GGA-PBEsol run on rhombohedral LaGaO3 [R-3c], Y substituting for La, 1 in 6 finished: length of lattice vector a = 5.506 angstrom, unit-cell edge length c = 13.21 angstrom, mean dopant–neighbour distance over the 3 closest atoms = 2.249 angstrom, relative change in volume per atom = -1.059 %
r²SCAN run on K2NbCl6 [P-3m1, #164] finished: length of lattice vector a = 6.924 angstrom, unit-cell edge length c = 5.796 angstrom, ρ_calc = 2.649 g/cm³, mean nearest-neighbour (NN) spacing = 2.638 angstrom, separation of the closest pair of atoms = 2.414 angstrom